At the r2SCAN+rVV10 level, the etch step (*O)3Si(OH) + H2O(g) → (*O)2Si(OH)2 + *OH (H2O breaking the Si-O back bond, with a neighbouring group of the surface as the proton's relay) on hydroxylated α-cristobalite SiO₂(101) (4.9 OH/nm², single silanols) (1.63 nm² cell) shows a length of the new Si-O bond in the product of 1.66 Å, a length of the new O-H bond in the product (shorter of two) of 0.97 Å and a length of the new O-H bond in the product (longer of two) of 0.97 Å.